Q: What does HISS give for the (010) facet of Ga₆P₅Sb (space group #8) (5.9 Å thick layer)?
A: The ionisation energy is 5.32 eV.

Task: estimate the HSE06 result for InAu₂Sb (space group #123).
Answer: electronic density of states near the Fermi level (within about 0.2 eV) 0.348 states/eV per atom and mean carrier speed at the Fermi energy 11.89 10⁵ m/s

Q: What does r²SCAN give for CaCuSn (space group Pnma)?
A: The electronic density of states near the Fermi level (within about 0.4 eV) is 0.399 states/eV per atom.

Task: estimate the PBEsol result for the point defect As_{Os}× in skutterudite LaOs₄As₁₂ (34-atom supercell, elemental reference states).
Answer: formation energy E_f 2.10 eV